Calculated properties

## wurtzite lithium chloride
HSE06 results
computed E_g (direct): 7.33 eV
crystal density: 1.71 g/cm3
formation energy ΔE_cp relative to the most competing phases: -1950 meV atom⁻¹
observed: LiCl (cubic, Fm-3m): density 2.07 g/cm³ (298 K); LiCl (rock salt, Fm-3m): band gap 9.4 eV (mostly low-temperature values)

## cadmium zinc selenide Cd4ZnSe5 in I-4m2
HSE06 results
computed electronic band gap: 1.62 eV

## InAsS in Pnma
vdW-DF3-opt2 results
crystal density: 4.99 g/cm3
formation energy ΔE_cp relative to the most competing phases: 38 meV atom⁻¹

## magnesium mercury telluride MgHg3Te4 in P-43m, interstitial nickel
r2SCAN+rVV10 results
remark: may include the filling of a band
binding energy of a single interstitial Ni atom: -1.43 eV

## telluropalladinite (Pd9Te4)
r2SCAN results
computed electronic band gap: 0.00 eV

## mercury zinc telluride Hg2ZnTe3 in Cc
HSE06 results
computed electronic band gap: 0.59 eV

## SrLu2O4 (strontium lutetium oxide) in Pnma, (101) surface plane
r2SCAN results
surface energy: 1.43 J/m2

## VFe2Be intermetallic in Fm-3m
r2SCAN results
mean atomic volume: 10.2 Å³/atom

## zirconium tin oxide ZrSnO4 in Cmmm, interstitial iron
the study of a defect (r2SCAN, against HSE06's band edges) results
ΔE_f of the defect at midgap under optimal growth conditions for its formation: 0.04 eV
interstitial E_f at E_F = E_g/2 (elemental chemical potential): -0.04 eV

## yttrium tantalum oxide Y6TaO12 in R-3
r2SCAN results
mean atomic volume: 13.5 Å³/atom

## defect chalcopyrite cadmium gallium telluride in I-4
r2SCAN+rVV10 results
ε_static (point-charge screening): 11.4

## Er2CdS4 in Fd-3m
G₀W₀@r2SCAN results
remark: 4f levels left out
computed electronic energy gap E_g in the G0W0 approximation: 2.75 eV
observed: band gap 1.8 eV (spinel)

## Bi2TeS2 in R3m
the study of doping limits (r2SCAN+rVV10, against HSE06's band edges) results
n-type doping limit (E_CBM − E_F): -0.16 eV
Fermi-level limit for hole doping, measured upward from the top of the valence band: 0.22 eV

## NaInSn2 intermetallic in P212121
HSE06 results
computed E_g (direct): 0.76 eV
computed E_g^SOC: 0.40 eV

## YTl2 intermetallic in Cmmm, (131) surface plane, slab: large
the study of adsorption in BEEF-vdW (on RPBE's structures) results
BEEF-vdW error estimate for E_ads(O): 0.57 eV

## CsCd3Sn2 intermetallic in C2/m
r2SCAN results
formation energy: -0.14 eV/atom